Calculated properties

## tetragonal SrTiO₃ (space group I4/mcm, #140), Os substitutional on Ti, total magnetic moment 2 μB for q = +2 and 3 μB for q = +1
HISS + one-dimensional multiphonon theory with HSE06 coupling results
remark: depends on the cell's size; may include a distortion of the host itself; other routes probably dominate; such values missed their lab check badly, and real capture can be far faster
direct MPE electron capture cross section at 300 K (initial charge +2): 1.8e-20 cm²

## ordered Hf₀.₅Zr₀.₅O₂ (space group Pc, #7), Sc–H complex (Sc_Hf–Hᵢ), polar orthorhombic phase, Hf and Zr in alternate (001) planes, charge -1, spin 1/2, about C1 symmetry, nucleus: Hf with 7 O at 2.04 to 2.28 Å and 1 H at 2.42 Å, 3.36 Å from the atom with the most spin
r2SCAN on HSE06 geometries results
remark: hardly checked against measurements for such a metal; this charge is never the stable one; the isotropic part lacks core polarization
Hf-177 isotropic HFCC: -14.1 MHz
axial part (A∥ − A_iso)/2 of the ¹⁷⁷Hf hyperfine tensor: 1.08 MHz

## breaking of the Ge-O bond in a cluster model of SiGe oxide, Ge(OH)₃-OSiH₃, on reaction with HF in the aqueous phase, 4 additional explicit H₂O, etchant at 1 mol L⁻¹, associative reaction path
ωB97M-V/SMD//B3LYP-D4 results
remark: this method missed its lab check
electronic energy of the post-reactive complex measured from the reactants at infinite separation: -51.1 kJ/mol

## monoclinic HfO₂(001) film on an amorphous SiO₂ substrate, O atom (bonded to 1 H at 0.96 Å and 3 Hf at 2.18 to 2.25 Å; bonded to the added H; 5.9 Å into the monoclinic HfO2 from the interface) at interstitial H (charge +1; 5.6 Å into the monoclinic HfO2 from the interface) in a stack
PBEsol ΔSCF on HSE06 geometries results
remark: atoms' shifts narrowly missed their lab check; one small model of the interface
O 1s BE shift vs. the same atom without the defect: 2.35 eV
O 1s ΔBE, initial-state part (with defect minus without, same atom): 1.62 eV
ΔEB^final(O 1s), screening term only, vs. the same atom without the defect: 0.73 eV

## product complex for the gas-phase ligand-exchange reaction Nb(CH₃)₃Cl₂ + BH₃ → NbH(CH₃)₂Cl₂ + BH₂CH₃, S = 0
PW6B95-D3(BJ)//ωB97X-D3(BJ) results
remark: not checked against measurements
H(298 K) − ΣH(free reactants, 298 K): -158.3 kJ/mol

## lone Bi adatom on stepped Ir(111) at the B step (triangular microfacet)
RPBE results
remark: the same calculation in r2SCAN+rVV10 missed its lab check on metal adatoms
Ead at the lower side of the step edge (isolated-atom reference, negative = stable): -4.138 eV

## Ru (space group Fm-3m, #225), stretched equally in all directions within (110), thickness unconstrained
r2SCAN results
remark: past the first instability in r2SCAN
average biaxial true stress at 15% equibiaxial strain: 44.6 GPa
average biaxial true stress at 16% equibiaxial strain: 42.6 GPa

## o-HfO₂ (Pca2₁, polar) with 1.56% of O sites vacant and uncompensated, (001) film, in-plane strain 0% (biaxial), Hf₃₂O₆₃ cell, uniform P → −P path via the tetragonal structure
LDA results
remark: not checked against measurements
switching barrier Eb: 81.6 meV per formula unit
E_reversed − E_initial (dopants fixed in place): 0.1 meV per formula unit
Ps = ΔP/2 along the c axis: 57.6 μC cm⁻²